* RbKAuSb (Ama2): MACE-MPA-0 (machine-learned potential) K0 18 GPa